[HSE06] V₃B₄ (010) surface (space group Immm), d_slab = 6.0 Å: electron work function = 4.25 eV
[MVS] ordered Ge₀.₄Si₀.₆C, Si-site Pb (site 2 of 3) in a sheet, 1/12 substitution (remark: doubtful): electron work function = 4.82 eV
[MGGAC] ScNbCo₂ (110) surface (space group P4/mmm), d_slab = 8.6 Å (remark: doubtful): electron work function = 4.05 eV
[rMGGAC] ZnAl (100) surface (space group P4/nmm), d_slab = 12.7 Å: electron work function = 4.03 eV
[HISS] SnZn2Sb2 (space group I4cm), (100) surface, 16.6 Å film: electron work function = 5.19 eV
[HSE12s] HfRhAs (001) surface (space group Pnma), d_slab = 11.3 Å: electron work function = 3.96 eV
[PBEsol] Rh₂Sb (100) surface (space group Pnma), d_slab = 5.7 Å: electron work function = 4.59 eV
[r2SCAN] CaMnSb₂ (100) surface (space group P4/nmm), d_slab = 8.6 Å (remark: not the ground state; doubtful): electron work function = 3.78 eV
[HSE06] InAu2SbBi2 (space group R3m), (11-20) surface, 9.4 Å film: electron work function = 4.28 eV
[PBEsol] Ti₂TaMo₂ (0001) surface (space group R3̄m), d_slab = 9.2 Å: electron work function = 3.65 eV
[r²SCAN+rVV10] Co4Ni5 (space group I4/mmm), (100) surface, 11.0 Å film: electron work function = 4.66 eV
[PBEsol] LaZnSi (112̄0) surface (space group P6̄m2), d_slab = 16.7 Å: electron work function = 3.57 eV
[PBEsol] Ti₄SiC₂S (112̄0) surface (space group P6̄m2), d_slab = 7.7 Å: electron work function = 3.54 eV
[HSE12] Al₈Si (101) surface (space group I4/mmm), d_slab = 3.6 Å: electron work function = 4.54 eV
[r²SCAN+D3(BJ)-ATM+SOC] Sc5GeTe4 (space group I4/m), (100) surface, 4.6 Å film: electron work function = 3.53 eV
[HSE06] Fe₄Pd₄Ni (100) surface (space group I4/mmm), d_slab = 8.0 Å: electron work function = 4.02 eV
[r2SCAN] WReS₃Se (space group Cm), 2D sheet, 3-layer slab (remark: doubtful): electron work function = 4.10 eV
[HSE06] NbAu₂ (101̄0) surface (space group P6/mmm), d_slab = 16.0 Å (remark: doubtful): electron work function = 5.29 eV
[vdW-DF] Ir3Zn (space group I4/mmm), (100) surface, 7.6 Å film: electron work function = 4.97 eV
[LDA] Ge₂PtSe₂Te₂, Ge-site Bi in a sheet, 1/10 substitution (remark: doubtful): electron work function = 5.35 eV
[optB88-vdW] Ni₃In (0001) surface (space group P6₃/mmc), d_slab = 8.3 Å: electron work function = 4.71 eV
[PBEsol] tetragonal VIr (101) surface, d_slab = 4.4 Å: electron work function = 4.67 eV
[PBEsol] YAu₃Ga₂ (100) surface (space group C2/m), d_slab = 7.6 Å: electron work function = 4.52 eV
[HSE06] SrAg₂GaSn (010) surface (space group Imm2), d_slab = 6.7 Å: electron work function = 3.76 eV